We ran r2SCAN+U on Mn2CrV3(PO4)6 (P1) and found that its ratio of bulk to shear moduli (K/G) is 2.37, its longitudinal sound velocity is 8.18 km/s, its S-wave velocity V$_S$ is 4.25 km/s, its mean sound velocity v$_m$ is 4.76 km/s, its Debye temperature (Θ$_D$) is 617 K and its minimum phonon thermal conductivity is 1.8 W/mK.

When Ge2 S4 Si1 (No. 14) is calculated with r2SCAN+rVV10, the ratio of bulk to shear moduli (K/G) is 1.57, the longitudinal sound velocity is 3.25 km/s, the S-wave velocity V$_S$ is 1.91 km/s, the mean sound velocity v$_m$ is 2.12 km/s, the Debye temperature (Θ$_D$) is 221 K and the minimum phonon thermal conductivity is 0.48 W/mK.

When Al1 Sb2 Zr5 (No. 140) is calculated with r2SCAN (remark: metallic, and in good metals electrons carry most of the heat), the ratio of bulk to shear moduli (K/G) is 1.88, the longitudinal sound velocity is 5.36 km/s, the S-wave velocity V$_S$ is 2.99 km/s, the mean sound velocity v$_m$ is 3.33 km/s, the Debye temperature (Θ$_D$) is 356 K and the minimum phonon thermal conductivity is 0.81 W/mK.

We ran r2SCAN on lanthanum oxytelluride (No. 139) and found that its ratio of bulk to shear moduli (K/G) is 2.01, its longitudinal sound velocity is 4.31 km/s, its S-wave velocity V$_S$ is 2.35 km/s, its mean sound velocity v$_m$ is 2.63 km/s, its Debye temperature (Θ$_D$) is 277 K and its minimum phonon thermal conductivity is 0.63 W/mK.

When Ge1 S2 Te1 Y4 (No. 10) is calculated with r2SCAN (remark: metallic, and in good metals electrons carry most of the heat), the ratio of bulk to shear moduli (K/G) is 1.58, the longitudinal sound velocity is 5.21 km/s, the S-wave velocity V$_S$ is 3.05 km/s, the mean sound velocity v$_m$ is 3.38 km/s, the Debye temperature (Θ$_D$) is 348 K and the minimum phonon thermal conductivity is 0.75 W/mK.

We ran r2SCAN on Heusler InCu2Nd (remark: metallic, and in good metals electrons carry most of the heat) and found that its ratio of bulk to shear moduli (K/G) is 2.54, its longitudinal sound velocity is 3.98 km/s, its S-wave velocity V$_S$ is 2.02 km/s, its mean sound velocity v$_m$ is 2.27 km/s, its Debye temperature (Θ$_D$) is 252 K and its minimum phonon thermal conductivity is 0.62 W/mK.

We ran r2SCAN+rVV10 on TaNbCS2 (P3m1) (remark: metallic, and in good metals electrons carry most of the heat) and found that its ratio of bulk to shear moduli (K/G) is 1.59, its longitudinal sound velocity is 4.39 km/s, its S-wave velocity V$_S$ is 2.57 km/s, its mean sound velocity v$_m$ is 2.85 km/s, its Debye temperature (Θ$_D$) is 336 K and its minimum phonon thermal conductivity is 0.83 W/mK.

When double perovskite Sr$_2$InTaO$_6$ is calculated with r2SCAN, the ratio of bulk to shear moduli (K/G) is 2.02, the longitudinal sound velocity is 6.18 km/s, the S-wave velocity V$_S$ is 3.38 km/s, the mean sound velocity v$_m$ is 3.77 km/s, the Debye temperature (Θ$_D$) is 472 K and the minimum phonon thermal conductivity is 1.3 W/mK.

When Ba2LaInSe5 (Cmc21) is calculated with r2SCAN+rVV10, the ratio of bulk to shear moduli (K/G) is 1.86, the longitudinal sound velocity is 3.45 km/s, the S-wave velocity V$_S$ is 1.93 km/s, the mean sound velocity v$_m$ is 2.15 km/s, the Debye temperature (Θ$_D$) is 204 K and the minimum phonon thermal conductivity is 0.41 W/mK.

When Cu$_2$C$_5$NH$_4$SCl (No. 7) is calculated with r2SCAN, the ratio of bulk to shear moduli (K/G) is 2.57, the longitudinal sound velocity is 3.94 km/s, the S-wave velocity V$_S$ is 2.00 km/s, the mean sound velocity v$_m$ is 2.24 km/s, the Debye temperature (Θ$_D$) is 288 K and the minimum phonon thermal conductivity is 0.82 W/mK.

We ran r2SCAN on Co3CdN (Pm-3m) (remark: metallic, and in good metals electrons carry most of the heat) and found that its ratio of bulk to shear moduli (K/G) is 2.07, its longitudinal sound velocity is 6.03 km/s, its S-wave velocity V$_S$ is 3.27 km/s, its mean sound velocity v$_m$ is 3.65 km/s, its Debye temperature (Θ$_D$) is 486 K and its minimum phonon thermal conductivity is 1.4 W/mK.

We ran r2SCAN on Ga1 Ir1 Rh1 V1 (No. 119) (remark: metallic, and in good metals electrons carry most of the heat) and found that its ratio of bulk to shear moduli (K/G) is 2.60, its longitudinal sound velocity is 5.44 km/s, its S-wave velocity V$_S$ is 2.74 km/s, its mean sound velocity v$_m$ is 3.08 km/s, its Debye temperature (Θ$_D$) is 383 K and its minimum phonon thermal conductivity is 1.1 W/mK.

We ran r2SCAN+U on CaBiCr2O8 (F222) and found that its ratio of bulk to shear moduli (K/G) is 3.10, its longitudinal sound velocity is 5.44 km/s, its S-wave velocity V$_S$ is 2.58 km/s, its mean sound velocity v$_m$ is 2.90 km/s, its Debye temperature (Θ$_D$) is 360 K and its minimum phonon thermal conductivity is 1.0 W/mK.

We ran r2SCAN on Mn1 Ni12 Zn3 (No. 123) (remark: metallic, and in good metals electrons carry most of the heat) and found that its ratio of bulk to shear moduli (K/G) is 2.34, its longitudinal sound velocity is 5.75 km/s, its S-wave velocity V$_S$ is 3.00 km/s, its mean sound velocity v$_m$ is 3.36 km/s, its Debye temperature (Θ$_D$) is 449 K and its minimum phonon thermal conductivity is 1.3 W/mK.

When Co3 Y1 Zr2 (No. 123) is calculated with r2SCAN (remark: metallic, and in good metals electrons carry most of the heat), the ratio of bulk to shear moduli (K/G) is 1.75, the longitudinal sound velocity is 5.32 km/s, the S-wave velocity V$_S$ is 3.03 km/s, the mean sound velocity v$_m$ is 3.37 km/s, the Debye temperature (Θ$_D$) is 387 K and the minimum phonon thermal conductivity is 0.94 W/mK.

When In2 Mg1 Zr9 (No. 123) is calculated with r2SCAN (remark: metallic, and in good metals electrons carry most of the heat), the ratio of bulk to shear moduli (K/G) is 1.84, the longitudinal sound velocity is 4.91 km/s, the S-wave velocity V$_S$ is 2.76 km/s, the mean sound velocity v$_m$ is 3.07 km/s, the Debye temperature (Θ$_D$) is 324 K and the minimum phonon thermal conductivity is 0.73 W/mK.

When Ca1 Cu8 Ni4 (No. 139) is calculated with r2SCAN (remark: metallic, and in good metals electrons carry most of the heat), the ratio of bulk to shear moduli (K/G) is 2.43, the longitudinal sound velocity is 5.23 km/s, the S-wave velocity V$_S$ is 2.70 km/s, the mean sound velocity v$_m$ is 3.02 km/s, the Debye temperature (Θ$_D$) is 387 K and the minimum phonon thermal conductivity is 1.1 W/mK.

We ran r2SCAN+U on Ca2 Ni1 O6 Pt1 (No. 14) (remark: metallic, and in good metals electrons carry most of the heat) and found that its ratio of bulk to shear moduli (K/G) is 2.56, its longitudinal sound velocity is 5.86 km/s, its S-wave velocity V$_S$ is 2.97 km/s, its mean sound velocity v$_m$ is 3.33 km/s, its Debye temperature (Θ$_D$) is 442 K and its minimum phonon thermal conductivity is 1.3 W/mK.

When Cu1 F4 Zn1 (No. 15) is calculated with r2SCAN, the ratio of bulk to shear moduli (K/G) is 2.13, the longitudinal sound velocity is 4.68 km/s, the S-wave velocity V$_S$ is 2.51 km/s, the mean sound velocity v$_m$ is 2.81 km/s, the Debye temperature (Θ$_D$) is 372 K and the minimum phonon thermal conductivity is 1.1 W/mK.

We ran r2SCAN on Au4 Ti3 (No. 139) (remark: metallic, and in good metals electrons carry most of the heat) and found that its ratio of bulk to shear moduli (K/G) is 2.64, its longitudinal sound velocity is 4.29 km/s, its S-wave velocity V$_S$ is 2.15 km/s, its mean sound velocity v$_m$ is 2.41 km/s, its Debye temperature (Θ$_D$) is 280 K and its minimum phonon thermal conductivity is 0.73 W/mK.

When C2 O1 S3 Y6 (No. 12) is calculated with r2SCAN (remark: metallic, and in good metals electrons carry most of the heat), the ratio of bulk to shear moduli (K/G) is 1.46, the longitudinal sound velocity is 6.58 km/s, the S-wave velocity V$_S$ is 3.94 km/s, the mean sound velocity v$_m$ is 4.36 km/s, the Debye temperature (Θ$_D$) is 491 K and the minimum phonon thermal conductivity is 1.2 W/mK.

We ran r2SCAN+U on Ba2 Cr1 Cu2 F12 (No. 2) and found that its ratio of bulk to shear moduli (K/G) is 2.28, its longitudinal sound velocity is 4.57 km/s, its S-wave velocity V$_S$ is 2.41 km/s, its mean sound velocity v$_m$ is 2.69 km/s, its Debye temperature (Θ$_D$) is 339 K and its minimum phonon thermal conductivity is 0.94 W/mK.

When Pt1 Y1 Zn1 (No. 62) is calculated with r2SCAN (remark: metallic, and in good metals electrons carry most of the heat), the ratio of bulk to shear moduli (K/G) is 3.78, the longitudinal sound velocity is 3.92 km/s, the S-wave velocity V$_S$ is 1.73 km/s, the mean sound velocity v$_m$ is 1.96 km/s, the Debye temperature (Θ$_D$) is 217 K and the minimum phonon thermal conductivity is 0.57 W/mK.

When As1 In1 S4 (No. 82) is calculated with r2SCAN+rVV10, the ratio of bulk to shear moduli (K/G) is 1.92, the longitudinal sound velocity is 3.37 km/s, the S-wave velocity V$_S$ is 1.87 km/s, the mean sound velocity v$_m$ is 2.08 km/s, the Debye temperature (Θ$_D$) is 211 K and the minimum phonon thermal conductivity is 0.46 W/mK.

When Ba2Ca3Al3Ge4 (P-62m) is calculated with r2SCAN (remark: metallic, and in good metals electrons carry most of the heat), the ratio of bulk to shear moduli (K/G) is 1.71, the longitudinal sound velocity is 4.47 km/s, the S-wave velocity V$_S$ is 2.56 km/s, the mean sound velocity v$_m$ is 2.85 km/s, the Debye temperature (Θ$_D$) is 281 K and the minimum phonon thermal conductivity is 0.59 W/mK.

When Au1 La1 O1 (No. 129) is calculated with r2SCAN, the ratio of bulk to shear moduli (K/G) is 5.18, the longitudinal sound velocity is 3.26 km/s, the S-wave velocity V$_S$ is 1.28 km/s, the mean sound velocity v$_m$ is 1.45 km/s, the Debye temperature (Θ$_D$) is 157 K and the minimum phonon thermal conductivity is 0.43 W/mK.

When ZnB4O7 (Cmcm) is calculated with r2SCAN, the ratio of bulk to shear moduli (K/G) is 1.73, the longitudinal sound velocity is 10.2 km/s, the S-wave velocity V$_S$ is 5.83 km/s, the mean sound velocity v$_m$ is 6.47 km/s, the Debye temperature (Θ$_D$) is 983 K and the minimum phonon thermal conductivity is 3.2 W/mK.

We ran r2SCAN on Al1 Mg1 Rh4 Zn2 (No. 123) (remark: metallic, and in good metals electrons carry most of the heat) and found that its ratio of bulk to shear moduli (K/G) is 1.99, its longitudinal sound velocity is 5.75 km/s, its S-wave velocity V$_S$ is 3.15 km/s, its mean sound velocity v$_m$ is 3.51 km/s, its Debye temperature (Θ$_D$) is 438 K and its minimum phonon thermal conductivity is 1.2 W/mK.

When ordered NbSe$_{1.5}$S$_{0.5}$ (No. 187) is calculated with r2SCAN+rVV10 (remark: metallic, and in good metals electrons carry most of the heat), the ratio of bulk to shear moduli (K/G) is 1.83, the longitudinal sound velocity is 3.75 km/s, the S-wave velocity V$_S$ is 2.11 km/s, the mean sound velocity v$_m$ is 2.34 km/s, the Debye temperature (Θ$_D$) is 249 K and the minimum phonon thermal conductivity is 0.57 W/mK.

When Au1 Ba3 Ir1 (No. 11) is calculated with r2SCAN (remark: metallic, and in good metals electrons carry most of the heat), the ratio of bulk to shear moduli (K/G) is 2.68, the longitudinal sound velocity is 2.19 km/s, the S-wave velocity V$_S$ is 1.09 km/s, the mean sound velocity v$_m$ is 1.22 km/s, the Debye temperature (Θ$_D$) is 110 K and the minimum phonon thermal conductivity is 0.22 W/mK.

We ran r2SCAN on Al5 Cu1 W2 (No. 123) (remark: metallic, and in good metals electrons carry most of the heat) and found that its ratio of bulk to shear moduli (K/G) is 1.43, its longitudinal sound velocity is 6.33 km/s, its S-wave velocity V$_S$ is 3.80 km/s, its mean sound velocity v$_m$ is 4.21 km/s, its Debye temperature (Θ$_D$) is 514 K and its minimum phonon thermal conductivity is 1.3 W/mK.

We ran r2SCAN+rVV10 on K$_4$(CO$_3$)$_2$·3H$_2$O (No. 15) and found that its ratio of bulk to shear moduli (K/G) is 2.66, its longitudinal sound velocity is 4.99 km/s, its S-wave velocity V$_S$ is 2.50 km/s, its mean sound velocity v$_m$ is 2.80 km/s, its Debye temperature (Θ$_D$) is 370 K and its minimum phonon thermal conductivity is 1.1 W/mK.